NH2/NH-terminated β-Si3N4(0001) (6.0 and 6.0 nm⁻², respectively), reaction Ga-N-H* + TaCl5 → Ga-N-TaCl4* + HCl (next cycle's ligand exchange; following N-H* + GaMe3 → N-GaMe2* + CH4 and then N-GaMe2* + NH3 → N-GaMe(NH2)* + CH4 and then N-GaMe(NH2)* + NH3 → N-Ga(NH2)2* + CH4; the grafted Ga is bonded to one N and one NH2 of the surface), slab area 1.50 nm² per cell; r2SCAN+rVV10; zero-point correction to the activation barrier (from an intermediate): -0.15 eV; zero-point correction to the transition-state energy (relative to the separated reactants): -0.12 eV; zero-point correction to the adsorption energy before reaction: 0.07 eV; zero-point correction to the reaction energy (from the separated reactants to the separated products): -0.14 eV
amorphous Si2N2O surface bearing 1.7 NH2 groups, 3.4 OH groups and 3.4 NH groups per square nanometer, etch step (*NH)2(*O)Si(OH) + HF(g) → (*NH)2SiF(OH) + *OH (HF breaking the Si-O back bond), 1.18 nm² slab cell, reaction at the Si with starting bonds of 1.62 and 1.66 Å to O and 1.70 and 1.73 Å to N, of which the 1.66 Å one is cleaved; r2SCAN+rVV10 (remark: one patch of a glass that a learned potential made; one site of one small amorphous model; the surface is metastable, as it has a lower form); zero-point correction to the activation barrier (from the adsorbed state): 0.02 eV; zero-point correction to the transition-state energy (relative to the separated reactants): 0.07 eV; zero-point correction to the adsorption energy before reaction: 0.05 eV
α-cristobalite SiO2(101) slab with 4.9 single Si–OH groups per square nanometer of surface, reaction O-B(OEt)2* + H2O → O-B(OH)(OEt)* + EtOH (co-reactant's ligand exchange; following O-H* + B(OEt)3 → O-B(OEt)2* + EtOH; the grafted B is bonded to one O of the surface), slab area 1.63 nm² per cell; r2SCAN+rVV10; zero-point correction to the activation barrier (from the adsorbed state): -0.12 eV; zero-point correction to the transition-state energy (relative to the separated reactants): 0.01 eV; zero-point correction to the adsorption energy before reaction: 0.12 eV; zero-point correction to the reaction energy (from the separated reactants to the separated products): 0.08 eV
hydroxylated monoclinic HfO2(-111) with 2.3 terminal OH, 2.3 bridging OH and 2.3 H2O per nm², reaction O-H* + Ta(NMe2)5 → O-Ta(NMe2)4* + HNMe2 (first ligand exchange), periodic surface cell, 1.31 nm²; r2SCAN+rVV10; zero-point correction to the activation barrier (from the adsorbed state): -0.07 eV; zero-point correction to the transition-state energy (relative to the separated reactants): -0.07 eV; zero-point correction to the adsorption energy before reaction: 0.00 eV; zero-point correction to the reaction energy (from the separated reactants to the separated products): 0.01 eV